Compound  Space group  experiment  Method  Result
CeZr2N4  C2/m  -  r²SCAN  density 6.78 g/cm³; energy above competing phases 17 meV/atom; cohesive energy 6.67 eV/atom
Rb2Sn2O3  I213  -  r2SCAN+rVV10  density 4.81 g/cm³; energy above competing phases -54 meV/atom; cohesive energy 4.07 eV/atom
ScGaHfSe4  P21/m, #11  -  r2SCAN+rVV10  density 5.93 g/cm³; energy above competing phases 92 meV/atom; cohesive energy 4.91 eV/atom
TmSbO4  P-1, #2  -  r²SCAN  density 8.07 g/cm³; energy above competing phases -93 meV/atom
Na2GeO3  P31  Na2GeO3 (Cmc21): density = 3.31 g/cm³ (295 K)  r²SCAN  density 3.32 g/cm³; energy above competing phases 65 meV/atom; cohesive energy 4.29 eV/atom
HgBe7Te8  Pm, #6  -  r²SCAN  density 5.53 g/cm³; energy above competing phases 38 meV/atom; cohesive energy 3.22 eV/atom
Cs2MgBr2Cl2  I4/mmm, #139  -  r²SCAN  density 3.52 g/cm³; energy above competing phases 44 meV/atom; cohesive energy 3.26 eV/atom
CdSn27O42  R3, #146  -  rev-vdW-DF2  density 5.50 g/cm³; energy above competing phases 53 meV/atom